First-principles data

Crystal & Space group & System & Functional & Remark & Result \\
\hline
tantalum tungsten carbide (TaWC$_2$) & - & (11-20) film, thickness of about 7 Å, with substitution of the outermost Ta by Ti & DFT-PBEsol & - & average nearest-neighbor distance 2.094 Å; height difference Δz between the highest and lowest atoms 5.795 Å; distance from a substituent to the closest unsubstituted atom of the slab 1.994 Å \\
Sc4V3FeO12 & P-1 & - & GAM & doubtful: it includes the strain energy of another functional's geometry & enthalpy of formation -2.29 eV atom⁻¹ \\
HfZrBiSb & - & (11-20) film, about 10 Å thick, with Pb for the outermost Bi & DFT-HSE06 & - & average DOS within approximately ±0.2 eV of the Fermi level 0.491 states/eV per atom \\
strontium palladium zinc silicide (Sr$_2$Pd$_3$ZnSi$_4$) & #115 & $\mathrm{As_{Si}}$ (site 2 of 3), 12.5% As doping & DFT-r2SCAN & - & unit cell dimension a 4.309 Å; c 10.13 Å; average distance from the dopant site to its 4 nearest neighbors 2.550 Å; lattice volume change on a per-atom basis 1.361 % \\
RuIr4 & I4/m & (110) surface, 17.1 Å film & DFT-r2SCAN & - & average DOS within approximately ±0.2 eV of the Fermi level 0.995 states/eV per atom \\
lutetium copper oxide (LuCuO$_2$) & #166 & (11$\bar{2}$0) slab, t$_{film}$ = 3.4 Å & DFT-r2SCAN & - & γ$_{surf}$ 0.97 J/m2 \\
rubidium manganese copper telluride (Rb$_2$MnCu$_2$Te$_4$) & #12 & (0 0 1) slab, t$_{film}$ = 9.6 Å & PET-OMat-S (machine-learned potential) & - & γ$_{surf}$ 0.13 J/m2 \\
Ag-Zn compound AgZn$_4$ & #139 & neutral $\mathrm{V_{Zn}}$ (next to 12 Zn), Ag-rich case, periodic cell with 25 atoms & SevenNet-l3i5 (machine-learned potential) & - & E$_{form}$ 0.19 eV \\